## B2TaNbO8 (space group I-4m2), neutral Ta-on-B antisite (site 2 of 2), 48-atom cell
DFT-PBE results
net spin moment of the cell: 2 μB
largest spin moment on one atom: 0.529 μB

## Mn2HgS3 (space group Imm2)
revPBE results
net moment: 1.7 μB per atom

## O3-type sodium cobalt oxide, (11-20) face, 5.8 Å thick layer
DFT-PBEsol results
work function: 3.4 eV

## ordered Ta0.5Nb0.5N (space group P-6m2, no. 187), (11-20) face, 7.3 Å thick layer
SevenNet-0 (machine-learned potential) results
surface energy: 2.1 J/m²